| Crystal | System | Theory | Remark | Result |
|---|---|---|---|---|
| amorphous gallium-zinc oxide (1:1 Ga:Zn) | O atom (bonded to 2 Ga and 1 Zn; 3.59 Å from the defect) at interstitial H (charge -1; as a hydroxyl; nearest metals Zn at 2.4 Å, Ga at 2.5 Å, Ga at 2.6 Å, Zn at 2.7 Å and Ga at 3.0 Å) | r2SCAN meta-GGA | not checked against measurements; a learned potential made the glass; metals trap two of the electrons; includes a lasting rearrangement of the glass; without the cell's charged background, about 0.2 eV higher per unit of positive charge; with the core hole its sign may differ | initial-state O 1s binding-energy shift (relative to its element's mean in the defect-free film) -0.15 eV; initial-state O 1s binding-energy shift (relative to the same atom without the defect) 0.15 eV |
| a-In–Ga–Zn–O with cation ratio In:Ga:Zn = 4:1:1 | H atom (neighbours Ga at 1.55 Å (which has 4 O); nearest O at 2.47 and 2.57 Å) at interstitial H (charge -1; as H on metal; nearest metals Ga at 1.6 Å, In at 2.8 Å, In at 3.1 Å, In at 3.3 Å and Ga at 3.3 Å) | r2SCAN meta-GGA | such values missed their lab check, which had only other elements; a learned potential made the glass; usually not the lowest form at this charge | quadrupole coupling C_Q of ²H 0.079 MHz; field-gradient asymmetry η 0.03 |
| Ge dangling bond with three Ge back-bonds in the near-interface region of Ge(110) covered by GeO₂ | in the germanium, 0.7 Å away from interface 2 | HISS | one site in one model; shallow levels aren't counted | stable charge with the Fermi level at the VBM of Ge 0.00 e; stable charge with the Fermi level at the CBM of Ge -1 e |
| β-Ga₂O₃ (010) surface without adsorbates | C atom (in C3H9Si; bonded to 3 H and Si; one of 3 alike) of reacted SiMe3Cl (split into C3H9Si (on O) and Cl (on Ga)), coverage 0.73 × 10¹⁴ cm⁻² | HSE06 ΔSCF on r²SCAN+rVV10 geometries | its lab check passed, but had no case like this; the surface is metastable, as it has a lower form; other products may be lower | core-level C 1s binding energy (from the vacuum level of the adsorbate-free surface, calibrated to one measured line) 289.86 eV |